Computed values

an extra Mo atom in organosilicate glass (SiCOH) with CH2 as a quarter of its bridges, charge 0, mean over cells' lowest sites by HSE06 on r²SCAN geometries (remark: not checked against measurements; the glass is a bond-switching model) → incorporation energy relative to an isolated Mo atom -0.59 eV
hexagonal dipalladium silicide (Pd₂Si) (P6̄2m), O at a vacancy trap on the Pd sublattice, the lowest of the inequivalent Pd sites, O next to 2 Si, including the vacancy's formation, O taken from H2O with release of H2, removed Pd referred to the pure element by r²SCAN+rVV10 on rescaled r²SCAN geometries (remark: not checked against measurements; the whole cell distorts, so it may depend much on the cell's size) → energy of solution ΔE_sol (ZPE not included) 2.43 eV, solution energy with zero-point vibrational energy (ZPVE) evaluated at the r2SCAN level 2.20 eV
SiOCN glass (H atomic fraction 11%, model stoichiometry Si₄₀O₄₀N₁₈C₁₀H₁₄), one H2 molecule, deepest energy well in a single cell, centered 2.63 Å from the closest atom of the undisturbed matrix, with a closest H–H contact of 2.58 Å by r²SCAN on r²SCAN+rVV10 geometries (remark: not checked against measurements; the glass is a bond-switching model) → insertion energy (from the gas phase, negative when bound) -0.05 eV
porous organosilicate glass (SiCOH) with two methyl groups to three Si (modelled as Si27C18O45H54), one HF molecule, at one cell's lowest site, centred 2.54 Å from the nearest atom of the undisturbed glass, closest contact H to O 1.69 Å by rev-vdW-DF2 on r²SCAN+rVV10 geometries (remark: not checked against measurements; the glass is a bond-switching model) → insertion energy (from the gas phase, negative when bound) -0.48 eV
cubic tantalum(IV) carbide (TaC) (Fm3̄m), Mo substituting for Ta, chemical potentials bounded by the elemental phases or spontaneous vacancy formation, competing compounds not considered by PBEsol on r²SCAN geometries (remark: not checked against measurements) → dissolution energy of Mo from bulk Mo (Ta-rich) 0.58 eV, dissolution energy of Mo from bulk Mo (C-rich) 0.15 eV
hexagonal pentatitanium trisilicide (Ti₅Si₃) (P6₃/mcm), Pt substituting for Ti, lowest-energy inequivalent site by RPBE on r²SCAN geometries (remark: not checked against measurements; a lower electronic state may exist) → Pt impurity formation energy, referenced to bulk Pt and bulk Ti 0.37 eV
cubic scandium trialuminide (Al₃Sc) (Pm3̄m), Zn substituting for Al, chemical potentials bounded by the elemental phases or spontaneous vacancy formation, competing compounds not considered by PBEsol on r²SCAN geometries (remark: not checked against measurements) → dissolution energy of Zn from bulk Zn (Al-rich) 0.03 eV, dissolution energy of Zn from bulk Zn (Sc-rich) -0.60 eV
Y dissolved interstitially in low-k organosilicate glass (SiCOH) with two CH3 groups for every three Si, charge 0 e, most stable site in each amorphous cell, cell-averaged by r²SCAN+rVV10 on r²SCAN geometries (remark: not checked against measurements; the glass is a bond-switching model) → solution energy relative to bulk Y 0.84 eV, incorporation energy relative to an isolated Y atom -3.49 eV
tetragonal moly disilicide (MoSi₂) (I4/mmm), Ge substituting for Mo, chemical potentials bounded by the elemental phases or spontaneous vacancy formation, competing compounds not considered by PBEsol on r²SCAN geometries (remark: not checked against measurements; may not be converged with the cell's size) → dissolution energy of Ge from bulk Ge (Mo-rich) 5.51 eV, dissolution energy of Ge from bulk Ge (Si-rich) 3.71 eV
non-crystalline Si₂N₂O, one H2 molecule, guest in the most stable position of one cell, its centre 2.44 Å from the nearest atom of the empty glass, nearest guest–host pair H–O at 2.21 Å by PBE0-D3(BJ) on r²SCAN+rVV10 geometries (remark: not checked against measurements; a learned potential made the glass) → insertion energy (from the gas phase, negative when bound) -0.04 eV
tetragonal AlTiN₂ (I4₁/amd), interstitial O, most stable site, O takes a site of N and pushes that atom out, O next to 2 Al and 3 Ti and 1 N, host N displaced off the lattice sites, O taken from H2O with release of H2 by PBEsol on rescaled r²SCAN geometries (remark: not checked against measurements) → energy of solution ΔE_sol (ZPE not included) 3.18 eV, solution energy with zero-point vibrational energy (ZPVE) evaluated at the r2SCAN level 2.97 eV
NbC (Fm-3m), interstitial Co by optB86b-vdW on r²SCAN geometries (remark: not checked against measurements) → solution energy of Co relative to bulk Co 3.72 eV
non-crystalline Si₄O₅N₂, one Xe atom, guest in the most stable position of one cell, its centre 3.17 Å from the nearest atom of the empty glass, nearest guest–host pair Xe–O at 3.25 Å by r²SCAN+rVV10 (remark: not checked against measurements; a learned potential made the glass) → insertion energy (from the gas phase, negative when bound) -0.19 eV, zero-point energy (ZPE) contribution to the energy of solution 0.01 eV
cubic gold dialuminide (AuAl₂) (Fm3̄m), Cl at a vacancy trap on the Al sublattice, Cl coordinated by 4 Au and 6 Al, vacancy formation energy included, Cl referenced to Cl₂ gas and removed Al to elemental Al by r²SCAN (remark: not checked against measurements) → energy of solution ΔE_sol (ZPE not included) 1.89 eV, solution energy E_sol including zero-point energy 1.90 eV
Cu_i in amorphous CaMgSi₂O₆, q = -1, EF = Eg/2 above the VBM, average of the lowest-energy sites of all cells by r²SCAN+rVV10 on r²SCAN geometries (remark: not checked against measurements; a learned potential made the glass) → solution energy relative to bulk Cu 3.36 eV, incorporation energy relative to an isolated Cu atom -0.78 eV
interstitial Ga atom in porous organosilicate glass (SiCOH) with two methyls per three Si atoms, q = +1, EF = Eg/2 above the VBM, average of the lowest-energy sites of all cells by DD-PBE0 on r²SCAN geometries (remark: not checked against measurements; the glass is a bond-switching model) → incorporation energy relative to an isolated Ga atom -2.03 eV
hexagonal tantalum(III) nitride (TaN) (P6̄m2), Ag substituting for N by optB86b-vdW on r²SCAN geometries (remark: not checked against measurements; may not be converged with the cell's size) → solution energy of Ag relative to bulk Ag and N₂ 12.33 eV
Al_i in amorphous Zr₂Al₂O₇, q = +3, EF = Eg/2 above the VBM, average of the lowest-energy sites of all cells by HSE06 on r²SCAN geometries (remark: not checked against measurements; a learned potential made the glass) → incorporation energy relative to an isolated Al atom -7.42 eV
Ta_i in amorphous Ta₅₀Si₂₀N₃₀, initial guess: largest voids, structure relaxed, mean across sites by PBEsol on r²SCAN geometries (remark: not checked against measurements; a learned potential made the glass) → solution energy relative to bulk Ta -0.09 eV
cubic palladium (Pd) (Fm3̄m), Cl–vacancy complex, Cl coordination: 12 Pd, incl. E_f(vacancy), Cl source: HCl, H₂ released by PBEsol on rescaled r²SCAN geometries (remark: not checked against measurements; run without spin, though r2SCAN would give the crystal moments) → energy of solution ΔE_sol (ZPE not included) 2.29 eV, solution energy with zero-point vibrational energy (ZPVE) evaluated at the r2SCAN level 2.26 eV
SiBCN glass (H atomic fraction 8%, model stoichiometry Si₂₈B₂₄N₅₄C₈H₁₀), one Ne atom, guest in the most stable position of one cell, its centre 3 Å from the nearest atom of the empty glass, nearest guest–host pair Ne–H at 3.00 Å by r²SCAN+rVV10 (remark: not checked against measurements; the glass is a bond-switching model) → insertion energy (from the gas phase, negative when bound) -0.18 eV, zero-point energy (ZPE) contribution to the energy of solution 0.01 eV
added Ba atom in a-SiCN:H (H content 39 at.%), q = +2, EF = Eg/2 above the VBM, average of the lowest-energy sites of all cells by DD-PBE0 on r²SCAN geometries (remark: not checked against measurements; the glass is a bond-switching model; the glass settled further in some cells) → incorporation energy relative to an isolated Ba atom -2.28 eV
orthorhombic titanium disilicide (TiSi₂) (Cmcm), interstitial F, energetically most favorable site, F supplied by HF precursor, H₂ given off by r²SCAN+rVV10 on rescaled r²SCAN geometries (remark: not checked against measurements) → energy of solution ΔE_sol (ZPE not included) 3.13 eV, solution energy with zero-point vibrational energy (ZPVE) evaluated at the r2SCAN level 3.09 eV
Ir_i in amorphous W₆₄B₂₀N₁₆, initial guess: largest voids, structure relaxed, mean across sites by RPBE on r²SCAN geometries (remark: not checked against measurements; a learned potential made the glass) → solution energy relative to bulk Ir 0.18 eV